Crystal  Symmetry  System  Method  Remark  Result
In4P3Bi  Amm2  same cell size and shape as In4As3Bi  SOGGA  without LO-TO splitting  highest phonon wavenumber at q = 0 (without LO–TO splitting) 275 cm^-1
Co4GaAlSn2  Pmmm  -  r2SCAN  -  net magnetization 0.37 μB/atom
K2LuGaO4  P2/m  same cell size and shape as K2LuInO4  r2SCAN  -  minimum optical phonon frequency ω_min at the Γ point (imaginary modes negative) -94.15 cm^-1; orientationally averaged electronic relative permittivity εr,∞ 3.622; isotropically averaged refractive index n(λ → ∞) 1.903
TiVCN  P4mm  -  HSE06  -  calculated bandgap 0.00 eV
CaMgGa3  I-4m2  -  AM05  -  calculated bandgap 0.00 eV
Mg2CdZnSe2S2  Amm2  -  AM05  -  hole conductivity effective mass (directional harmonic mean) 0.455 m0; excess enthalpy over a mechanical mixture of Amm2 Mg2CdZnSe4 and Amm2 Mg2CdZnS4 7.821 meV atom⁻¹
CsRbAu2F8  Imm2  -  PET-MAD-S 1.6 (machine-learned potential)  -  volume per atom 17.8 A^3/atom
In2Al2As3Sb  R3m  +1% uniaxial strain along [1-100]  PBEsol  without LO-TO splitting  highest phonon wavenumber at q = 0 (without LO–TO splitting) 345 cm^-1
LiAg4Br5  I4/m  -  PBEsol  -  electron effective mass m* 0.22 m0
TiS  P-6m2  -  rVV10  -  electronic DOS in a window of about ±0.2 eV centered on the Fermi energy 0.209 states/eV per atom; mean Fermi speed 2.090 10⁵ m/s
MgHfCoGa  F-43m  -  r2SCAN  doubtful: a missing or small moment may come from starting with too little spin, or none  volume per atom 15.7 A^3/atom
Zr3Ti2NbN6  C2/m  -  PBEsol  -  formation energy per atom -1.75 eV/atom